According to r²SCAN, a neutral Cl interstitial in MgH6Cu3O6Cl2 (P-3m1) (36-atom cell) has a net spin magnetic moment per cell of 5 μ_B and a maximum site-projected spin moment of 0.594 μ_B.
At the r²SCAN+D3(BJ) level, a neutral Cu interstitial in NbCl3Br (C2/m) (30-atom cell) shows a net spin magnetic moment per cell of 1 μ_B and a maximum site-projected spin moment of 0.330 μ_B.
According to WC, O substituting for Cl (6-fold site) in ordered TlCl0.6Br0.4 (C2/m, No. 12) (doped with 11.1% oxygen) (remark: doubtful: the moment doesn't fit the electron count, so bands are partly filled on this k-mesh) has a net spin magnetic moment per cell of 0.785 μ_B and a maximum site-projected spin moment of 0.464 μ_B.
According to GAM, Pt substituting for Cu in Cu2O2Sr (I41/amd, No. 141) (1 out of 12) has a net spin magnetic moment per cell of 0.928 μ_B and a maximum site-projected spin moment of 0.300 μ_B.
According to GGA-PBEsol, a neutral Li interstitial defect in FeLa2O6Sc (P-1, No. 2) (supercell of 30 atoms) (remark: not the ground state) has a net spin magnetic moment per cell of 14 μ_B and a maximum site-projected spin moment of 3.735 μ_B.
At the PBE0 level, Cs substituting for Ba (site 2 of 2) in Ba4CoO8Ta (Cmmm, No. 65) (1 out of 12) (remark: doubtful: the run may have ended in a false, metastable or unconverged electronic or spin state) shows a net spin magnetic moment per cell of 7 μ_B and a maximum site-projected spin moment of 2.247 μ_B.
At the PBEsol+SOC level, Au substituting for Mg (site 2 of 2) in Mg3Zn5O8 (Fmm2) (1 in 6) shows a net spin magnetic moment per cell of 0.910 μ_B, a maximum site-projected spin moment of 0.395 μ_B and a largest orbital moment magnitude on any atom of 0.199 μ_B.
According to GGA-PBEsol, Sc substituting for Mg in chalcopyrite MgSiP2 (I-42d) (1 in 16) (remark: doubtful: the moment doesn't fit the electron count, so bands are partly filled on this k-mesh) has a net spin magnetic moment per cell of 0.750 μ_B and a maximum site-projected spin moment of 0.271 μ_B.
At the r²SCAN level, S substituting for F (site 1 of 3) in CaTiF5 (C2/c) (1 in 20) shows a net spin magnetic moment per cell of 3 μ_B and a maximum site-projected spin moment of 0.750 μ_B.
According to vdW-DF-cx, Cr substituting for In (site 1 of 2) in ε-InSe (P-6m2) (25% Cr) (remark: doubtful: the moment doesn't fit the electron count, so bands are partly filled on this k-mesh) has a net spin magnetic moment per cell of 3.292 μ_B and a maximum site-projected spin moment of 3.232 μ_B.
According to rev-vdW-DF2, Pd substituting for Pb in rock-salt lead monoselenide (1 out of 16) (remark: doubtful) has a net spin magnetic moment per cell of 0.246 μ_B and a maximum site-projected spin moment of 0.110 μ_B.
According to r²SCAN, the neutral As self-interstitial in AgAsNi2O6 (R3, No. 146) (supercell of 40 atoms) (remark: doubtful: two programs disagree under PBEsol) has a net spin magnetic moment per cell of 13 μ_B.
At the mBEEF level, Zr substituting for Sc in scandium dioxide (C2/m, No. 12) (1 out of 8) shows a net spin magnetic moment per cell of 1 μ_B and a maximum site-projected spin moment of 0.242 μ_B.
According to BEEF-vdW, a neutral vacant Zn site (site 4 of 6) in MgO7Zn6 (Cm, No. 8) (supercell of 28 atoms) has a net spin magnetic moment per cell of 1.93 μ_B and a maximum site-projected spin moment of 0.325 μ_B.
According to TASK, Nb substituting for Y in orthorhombic perovskite yttrium orthoscandate (doped with 25% niobium) has a net spin magnetic moment per cell of 2 μ_B and a maximum site-projected spin moment of 1.531 μ_B.
At the OFR2 level, In substituting for Zn in ordered Cd0.5Zn0.5Te (R3m, No. 160) (1 out of 7) (remark: doubtful) shows a net spin magnetic moment per cell of 0.250 μ_B and a maximum site-projected spin moment of 0.059 μ_B.